Computed values

## bare α-Al2O3(0001) slab, ordered monolayer of the sulfonic acid C12H26O3S (R-SO3H → RSO3* + H*, R = dodecyl, H* on a surface anion), 1-molecule cell, 5.11 molecules/nm²
rev-vdW-DF2 results
remark: not checked against measurements
SAM formation energy per molecule vs the unfunctionalized surface and gas-phase precursor (negative if exothermic): -3.26 eV
area-normalised energy of reaction between the uncoated substrate and the vapour (negative when exothermic): -16.7 eV/nm²

## Hf(NMe2)4 adsorbed on bare TiN(111), ending in Ti, molecular adsorption, coverage 0.68 nm⁻²
rev-vdW-DF2 results
remark: at best metastable, as a reacted form is lower in r2SCAN+rVV10
length of the shortest adsorbate-to-surface N-Ti bond: 2.24 Å

## quartz (SiO2) (P3221), gold substituting for silicon, charge -3, atom: Si with 4 O at 1.60 to 1.66 Å and 1 Au at 2.55 Å, 2.6 Å from the defect
PBEsol ΔSCF on r²SCAN geometries results
remark: such values missed their lab check; the frozen core may make Si's shifts 10 to 20% too large
Si 2p core-level binding energy shift from the defect-free crystal: -3.40 eV

## clean Ru(0001), C atom (bonded to 2 H and 2 C) of intact adsorbed EtCOOH, θ = 0.99 nm⁻²
r²SCAN on r²SCAN+rVV10 geometries results
atoms-in-molecules (AIM) charge on C in the ground state: 0.11 e

## pseudomorphic In0.5Ga0.5P on GaAs(001), As atom (bonded to 4 Ga at 2.45 to 2.46 Å; 7.7 Å into the GaAs from the interface) in a stack
r²SCAN ΔSCF on HSE06 geometries results
remark: atoms' shifts narrowly missed their lab check; one small model of the interface; the alloy is an ordered stand-in
As 3d core-level shift with respect to the mean binding energy in the GaAs interior: 0.00 eV

## gas-phase reaction Hf(N(CH3)2)4 + SiH3NHSiH3 → Hf(N(SiH3)2)(N(CH3)2)3 + HN(CH3)2, second reactant: a molecular model of an imide bridge; surface modeled: silicon nitride
ωB97X-D3(BJ) results
singlet TS entropy relative to isolated reactants (T = 298 K, p = 1 bar): -220.9 J/(mol K)
ΔZPVE from the separated reactants to the singlet TS: 0.9 kJ mol⁻¹

## Σ81 (778)[1-10] symmetric tilt grain boundary in bcc Mo
LAK + Landauer transport results
remark: the same calculation in r2SCAN missed its lab check
specific resistance: 0.748 fΩ m²
mean electron reflection probability: 46.5 %
G/A (Landauer): 0.6216 ×10¹⁵ S/m²

## gas-phase reaction Si(OCH3)3(CH2CH2CH3) + C6H5OH → Si(OCH3)2(OC6H5)(CH2CH2CH3) + CH3OH, second reactant: a molecular model of a phenolic hydroxyl; surface modeled: an oxidised carbon mask, or a resist
ωB97M-V//ωB97X-D3(BJ) results
remark: not checked against measurements
enthalpy change of the reaction at 298 K: -2.6 kJ mol⁻¹
ΔG_rxn (100 °C, 1 bar): 6.5 kJ mol⁻¹
ΔG_rxn (200 °C, 1 bar): 9.3 kJ mol⁻¹
ΔG_rxn (300 °C, 1 bar): 12.0 kJ mol⁻¹
ΔG_rxn (400 °C, 1 bar): 14.8 kJ mol⁻¹

## hexafluoroacetylacetone (enol) adsorbed on bare RuAl(110), molecular adsorption, coverage 1.00 nm⁻²
rev-vdW-DF2 results
length of the shortest adsorbate-to-surface C-Ru bond: 2.10 Å

## H2S adsorbed on H-terminated Ge(100)-(2×1) with one H per dimer atom, molecular adsorption, coverage 0.78 nm⁻²
HSE06-D3//r²SCAN+rVV10 results
remark: not checked against measurements
adsorption energy E_ads (negative = exothermic): -0.31 eV

## BaMg2Sn2 (P4/nmm), r2SCAN-relaxed structure
r²SCAN + Boltzmann transport with a constant mean free path results
remark: this method missed its lab check; a component's sign depends on the scattering that is assumed; may not be converged; so anisotropic that a polycrystal's value can lie far from the mean
ordinary low-field Hall coefficient RH for B ∥ a at 295 K (negative for electrons): 0.953 ×10⁻¹⁰ m³/C
normal Hall coefficient at 295 K in a weak magnetic field parallel to c (negative for n-type conduction): 5.70 ×10⁻¹⁰ m³/C
directionally averaged low-field Hall coefficient R0 at T = 295 K: 2.54 ×10⁻¹⁰ m³/C

## As2Se3 glass, reaction As-Se + H2O → As-OH + H-Se of one molecule with one As-Se bond, post-reaction structure for one scissile bond (2.52 Å, chosen for a low TS), attacked As center bound to 3 Se, leaving-group Se to 2 As at 87° to the scissile bond
r²SCAN+rVV10 results
remark: a learned potential made the glass
As···Se separation of the attacked centre and the leaving atom: 3.13 Å
As···O separation of the attacked centre and the guest molecule's O: 1.79 Å
separation between the incoming molecule's O and the transferred H: 4.46 Å
distance of the transferred hydrogen atom from the leaving selenium atom: 1.49 Å

## one Ti atom on free-standing monolayer h-BN with a four-atom hole (one B and its three neighbours)
r²SCAN+rVV10 results
remark: not checked against measurements; the top is a crossing of two electronic states; leaving the opening costs more
through-sheet diffusion barrier from where the atom lands: 0.04 eV

## w-AlN, carbon interstitial, total magnetic moment 1 μB for q = +1 and 2 μB for q = 0
HSE06 results
remark: the spin is unsure; such values missed their lab check
lattice relaxation energy in charge state +1, starting from the relaxed structure of charge state 0: 1.12 eV
Huang–Rhys factor for lattice relaxation after the charge-state change 0 → +1, evaluated in charge state +1: 19
effective vibrational energy ħΩ of the charge +1 state along the +1/0 configuration coordinate: 55 meV
lattice relaxation energy in charge state 0, starting from the relaxed structure of charge state +1: 1.03 eV
Huang–Rhys factor for lattice relaxation after the charge-state change +1 → 0, evaluated in charge state 0: 15
effective vibrational energy ħΩ of the charge 0 state along the +1/0 configuration coordinate: 61 meV

## gas-phase dissociative electron attachment e⁻ + ZrMe(OMe) → ZrMe⁻ + OCH3
r²SCAN-D4//ωB97X-D3(BJ) results
remark: not checked against measurements; a ground state's spin is unsure
0 K thermochemical threshold energy: 4.21 eV

## HfCp2Me2 adsorbed on bare Cu2O(111), molecular adsorption, coverage 0.81 nm⁻²
r²SCAN+rVV10 results
remark: the surface is metastable, as it has a lower form; at best metastable, as a reacted form is lower in r2SCAN+rVV10
substrate deformation energy E_def,sub: 0.89 eV
adsorbate strain energy (distortion/interaction analysis): 0.44 eV
interaction term of the adsorption energy, with adsorbate and surface in their deformed geometries: -3.07 eV
Ec^nl contribution to E_ads: -0.70 eV

## V_O+H complex in a-InZnO with In:Zn = 1:3, site average, EF at the conduction-band edge, referenced to ½O2 and ½H2
DD-PBE0 results
remark: a learned potential made the glass; not checked against measurements
formation energy in charge state +1: 3.17 eV

## amorphous In-Ga-Zn-O (In:Ga:Zn = 3:1:2), Ga atom (neighbours O at 1.85, 1.87 and 1.89 Å; nearest metal Zn at 2.89 Å; 1.78 Å from the defect) with the most spin in its sphere at an O vacancy holding one H (charge 0; as H on metal; the missing O was bonded to 3 In and 1 Ga; nearest metals Zn at 1.7 Å, Ga at 1.8 Å, In at 2.5 Å, Zn at 2.9 Å and Zn at 3.5 Å)
LAK on r²SCAN geometries results
remark: not checked against measurements; a learned potential made the glass; the isotropic part lacks core polarization; this form is never the stable one in HSE06
Ga-69 isotropic HFCC: 1592 MHz
principal value of A(⁶⁹Ga) with the smallest magnitude: 1525 MHz
gallium-69 principal hyperfine parameter A of intermediate magnitude: 1527 MHz
largest-magnitude principal component of the gallium-69 hyperfine interaction: 1726 MHz

## H-passivated GaN(0001) (2×2) surface with N adatoms, reaction GeH4(g) + H* → GeH3* + H2(g) (exchange with a surface group; the molecule's H atom bonds to the surface group's H atom, and the rest of the molecule stays on the surface) at a surface N adatom, 1.05 nm² supercell
transition-state theory on HSE06-D3(BJ)//r²SCAN+rVV10 results
remark: not checked against measurements
base-10 logarithm of the per-site rate (s⁻¹, per free site) of barrier crossing from the gas at 1 Torr and 700 °C: -4.4
base-10 logarithm of the per-site rate (s⁻¹, per free site) of barrier crossing from the gas at 1 Torr and 900 °C: -3.1
base-10 logarithm of the per-site rate (s⁻¹, per free site) of barrier crossing from the gas at 1 Torr and 1100 °C: -2.1
log10(k/s⁻¹) from the adsorbed state at 700 °C: 2.3
log10(k/s⁻¹) from the adsorbed state at 900 °C: 3.8
log10(k/s⁻¹) from the adsorbed state at 1100 °C: 4.9

## dissociation of adsorbed Al(C2H5)2(acac) into adsorbed Al(C2H5)2 and adsorbed acac on Al/Co-terminated CoAl(110), acac: acetylacetonate
harmonic transition-state theory on RPBE//rev-vdW-DF2 results
remark: the program warned about an electronic state; DFT didn't follow the whole path; the reactant is unbound in this method, so this means little
log10 of the forward rate constant in s⁻¹ at 200 °C: 2.7
log10 of the forward rate constant in s⁻¹ at 300 °C: 4.5
log10 of the forward rate constant in s⁻¹ at 400 °C: 5.8

## HCOO* → CO2* + H* on Co(0001)
r²SCAN+rVV10//rev-vdW-DF2 results
remark: the same calculation in rev-vdW-DF2 missed its lab check
forward barrier Ea,fwd, referenced to the adsorbed reactant: 0.90 eV

## clean Pt(111), MoO2Cl2 adsorbed on a full inhibitor layer of 3-hexyne (bound by hexyne → C6H9* + ½ H2; 3.0 per nm²), less one molecule per cell,, surface cell area 1.67 nm²
r²SCAN+rVV10 results
remark: not checked against measurements
molecular E_ads, negative for exothermic adsorption: -1.54 eV

## amorphous In-Ga-Zn-O (In:Ga:Zn = 10:1:1), O atom (bonded to 4 In; 3.25 Å from the defect) at interstitial H (charge -1; as a hydroxyl; nearest metals In at 2.6 Å, In at 2.6 Å, In at 2.8 Å, In at 2.9 Å and In at 3.0 Å)
r2SCAN results
remark: not checked against measurements; a learned potential made the glass; it may ionize in a larger cell; metals trap two of the electrons, and in HSE06 such forms are almost never as stable as charge +1; includes a lasting rearrangement of the glass; without the cell's charged background, about 0.2 eV higher per unit of positive charge; with the core hole its sign may differ
O 1s BE shift (initial state only) vs. mean O BE of the defect-free film: -0.17 eV
O 1s binding energy shift without final-state effects, relative to the same atom in the absence of the defect: -0.12 eV

## tetragonal ZrO2 (P42/nmc) with cation sites 6.25% occupied by Sn and O sites 1.56% vacant, uncompensated, σ = 0, single SQS configuration, Zr30Sn2O63
LDA results
remark: not checked against measurements
calculated Eg (counting any defect levels): 2.58 eV

## gas-phase ion-pair formation e⁻ + Nb(NtBu)Br3 → Nb(NtBu)Br2⁺ + Br⁻ + e⁻
B2GP-PLYP-D3(BJ)//ωB97X-D3(BJ) results
remark: not checked against measurements
0 K thermochemical threshold energy: 8.17 eV

## W substituting for Nb in amorphous NbN, mean of the per-site values
RPBE on r²SCAN geometries results
remark: not checked against measurements; a learned potential made the glass; sites were chosen for an easy hop of the host's atom
energy gained on bringing a Nb vacancy from far away to a neighbouring site: -0.05 eV

## free-standing wz-ZnO(11-20) (bulk space group P6_3mc, thickness of 10 cation layers), 29 Å² surface cell, 1 HCl added to each of the top and bottom faces
r²SCAN+rVV10 results
remark: not checked against measurements
average bond distance of surface chlorine coordinated by 1 cation: 2.23 Å
average Bader charge q(Cl) at surface sites with 1 nearest-neighbour cation: -0.64 e
mean d(M–O_3c) at the surface: 1.88 Å
average Bader charge of 3-fold coordinated surface O: -1.23 e
mean metal–ligand bond length of surface OH species attached to 3 metal centres: 2.02 Å
average Bader charge per surface OH group with 3 cation neighbors: -0.65 e

## RhB (P63/mmc)
r²SCAN + Boltzmann transport results
remark: this method missed its lab check
phonon-limited electrical resistivity along a at 295 K: 8.57 μΩ cm
phonon-limited electrical resistivity along c at 295 K: 5.63 μΩ cm
average electrical resistivity over crystal directions at 295 K, phonon scattering only: 7.30 μΩ cm

## gaseous Zn(SH), name: (sulfanyl)zinc
binary-encounter-Bethe (BEB) theory on Hartree-Fock orbitals with an ωB97M-V threshold results
remark: not checked against measurements
Maxwell-averaged electron ionisation rate coefficient ⟨σv⟩ at Te = 2 eV: 5.3e-16 m³/s
Maxwell-averaged electron ionisation rate coefficient ⟨σv⟩ at Te = 3 eV: 3.3e-15 m³/s
Maxwell-averaged electron ionisation rate coefficient ⟨σv⟩ at Te = 5 eV: 1.6e-14 m³/s
Maxwell-averaged electron ionisation rate coefficient ⟨σv⟩ at Te = 10 eV: 6.7e-14 m³/s

## C at the Σ5 (210)[001] symmetric tilt grain boundary in fcc Rh, one solute atom per 0.81 nm²
r2SCAN results
remark: only its sign was checked against measurements; the host has moments that may be an artifact
Δ(2γ_int) per solute atom in the Rice-Wang model, solute at its most stable site on either fracture surface (negative = embrittling): -0.27 eV
areal change in separation energy caused by the solute, for the most favorable site on either fracture surface: -0.05 J m⁻²

## amorphous In-Ga-O with In:Ga = 1:5, O atom (bonded to 3 Ga; 2.67 Å from the defect) at interstitial H (charge -1; as H on metal; nearest metals Ga at 1.6 Å, Ga at 2.0 Å, Ga at 2.4 Å, In at 3.1 Å and Ga at 3.2 Å)
r2SCAN results
remark: such values missed their lab check; a learned potential made the glass; usually not the lowest form at this charge
¹⁷O quadrupolar coupling constant C_Q: 5.83 MHz
asymmetry parameter of the nuclear quadrupole interaction: 0.35

## freestanding Ga2O3 membrane with (-201) faces and 4 cation layers, taken from the β polymorph (C2/m), indices defined for lattice constants 12.2, 3.0, 5.8 Å, nothing adsorbed
r²SCAN+rVV10 results
remark: not checked against measurements; the film left that phase as it relaxed, and what it became depends on the search
average bond distance in metal layer 1 counting inward from the surface (mean of top and bottom): 1.910 Å
average bond distance in metal layer 2 counting inward from the surface (mean of top and bottom): 1.925 Å